First-principles data

[revPBE+D3(BJ)] rubidium copper selenide (Rb5CuSe3) (No. 189) (remark: doubtful: it includes the strain energy of another functional's geometry): heat of formation = -0.8 eV atom⁻¹
[PET-OMat-S+D3(BJ) (machine-learned potential)] Sn2S3Se (P3m1): heat of formation = -0.5 eV atom⁻¹